Calculated properties

initially adsorbate-free p(2×2) asymmetric-dimer Si(100) slab with F added at an areal density of 13.5 nm⁻², one impact of a neutral 15 eV Ar atom, incident along the normal, aimed at a point 0.1 Å from the middle of the widest gap between the top atoms, on a line that passes 1.44 Å from F 0.5 Å below the top and 0.89 Å from Si 3.5 Å below the top, slab at 0 K, depths below the host's highest atom, negative above it by r2SCAN molecular dynamics (remark: one trajectory, not a mean) -> potential energy change at 1.3 fs -0.02 eV, potential energy change at 8.9 fs 0.00 eV, potential energy change at 16.6 fs 0.22 eV, potential energy change at 24.3 fs 1.18 eV, potential energy change at 32.6 fs 2.74 eV, potential energy change at 41.7 fs 2.24 eV